DFT results

According to LDA, BInSb2 (space group No. 156) has a mean density of states in a window of roughly ±0.2 eV centred on EF of 0.301 states/eV per atom.
At the mBJ level, Ag5LaTe4 (space group No. 12) shows a theoretical band gap of 0.79 eV.